SiC (silicon carbide) in No. 216, anti-phase boundary on the (110) plane, after sliding sideways from the ideal structure, with 2×10²⁰ free holes per cm³
functional: LDA on r2SCAN geometries
remark: not checked against measurements
planar fault energy: 1999 mJ/m²

gaseous HfF4(NH3), name: amminetetrafluorohafnium
functional: binary-encounter-Bethe (BEB) theory on Hartree-Fock orbitals with an ωB97M-V threshold
remark: not checked against measurements; Hartree-Fock's electronic state may differ from DFT's
⟨σ_ion v⟩ for Maxwellian electrons at kT_e = 2 eV: 2.3e-17 m³/s
⟨σ_ion v⟩ for Maxwellian electrons at kT_e = 3 eV: 3.8e-16 m³/s
⟨σ_ion v⟩ for Maxwellian electrons at kT_e = 5 eV: 4.5e-15 m³/s
⟨σ_ion v⟩ for Maxwellian electrons at kT_e = 10 eV: 3.8e-14 m³/s

MoF₆* dissociation to MoF₅* + F* on CH₃/Mo(110) with 5.3 CH₃ species/nm², 1.12 nm² cell
functional: rev-vdW-DF2
remark: the barrier may be too high, as the path starts above the reactants' lowest state
molybdenum-fluorine distance in the activated complex (bond being broken): 2.48 Å
absolute value of the transition-state imaginary frequency, frozen slab: 126 cm^-1
transition-state net Bader charge of the adsorbate: -2.32 e
ZPE(TS) − ZPE(reactant state): -0.04 eV

AbA-BcB-AbA-BcB-AbA-BcB-stacked 6-layer WS₂, sites lettered from the bottom, anions in capitals
functional: rev-vdW-DF2 with spin-orbit coupling
remark: not checked against measurements
valence band edge Ev at the zone centre relative to the vacuum above the top surface: -5.367 eV
VBM weight on layer 1 from the bottom: 4 %
VBM weight on layer 2 from the bottom: 18 %
VBM weight on layer 3 from the bottom: 28 %
VBM weight on layer 4 from the bottom: 31 %
VBM weight on layer 5 from the bottom: 16 %

wurtzite AlN(0001) thin-film capacitor with its top and bottom W(110) electrodes shorted together, 12 cation planes thick, bcc W strained to fit the film, abrupt single-domain model, planes counted from the interface that the polarization points away from
functional: r2SCAN+rVV10
remark: not checked against measurements
average atoms-in-molecules (AIM) charge per cation in cation layer 1: 2.39 e
average atoms-in-molecules (AIM) charge per cation in cation layer 2: 2.40 e
average atoms-in-molecules (AIM) charge per cation in cation layer 3: 2.40 e
average atoms-in-molecules (AIM) charge per cation in cation layer 4: 2.40 e
average atoms-in-molecules (AIM) charge per cation in cation layer 5: 2.40 e
average atoms-in-molecules (AIM) charge per cation in cation layer 6: 2.40 e

rutile GeO2 in P42/mnm, interstitial H, charge +1
functional: r2SCAN
remark: such values missed their lab check
ΔEB(Ge 2p) w.r.t. perfect bulk (initial-state approx., 1 atom, 2.5 Å from defect center): 0.37 eV
ΔEB(O 1s) w.r.t. perfect bulk (initial-state approx., 1 atom, 2.8 Å from defect center): 0.57 eV
Ge 2p core-electron binding energy shift ΔCEBE referenced to defect-free bulk (initial-state model, mean of 2 atoms at a distance of 3.0 Å from the defect centre): 0.29 eV
O 1s core-electron binding energy shift ΔCEBE referenced to defect-free bulk (initial-state model, mean of 2 atoms at a distance of 3.1 Å from the defect centre): 0.32 eV
ΔEB(O 1s) w.r.t. perfect bulk (initial-state approx., 1 atom, 3.6 Å from defect center): 0.43 eV
ΔEB(O 1s) w.r.t. perfect bulk (initial-state approx., 1 atom, 3.9 Å from defect center): 0.54 eV

(2×1) Si(001) with H termination everywhere else, band of the Si-C stretch of CH bonded to C and Si (mixed with the motion of the slab's own bonds; 2 modes per cell) at the reacting site after the step C2H2(g) → C2H2* (at the two atoms of one dimer (bare Si and bare Si)), 2.4 nm² cell
functional: PBEsol
remark: the product may have lower forms
⟨d⟩ of the stretching bonds: 1.901 Å

arsenic-doped 4H-SiC (P6_3mc) with [As_C] = 3.8×10²⁰ cm⁻³ (0.781% of that sublattice), periodic array of neutral dopants, site beside 4 Si (hexagonal), at the undoped r2SCAN lattice, site symmetry 3m, no spin-orbit coupling
functional: TASK on r2SCAN geometries
remark: not checked against measurements; another form is close in energy, and other methods may prefer it
VBM energy of the doped crystal relative to the pristine VBM, after alignment at the host cores: 0.014 eV
valence-band-edge spectral weight after doping: 98 %
As-projected weight of the valence-band edge: 1.9 %
doping-induced conduction band edge shift (aligned at the host cores): -0.064 eV
retained spectral weight at the conduction band minimum (CBM): 93 %
As share of the CB edge: 1.0 %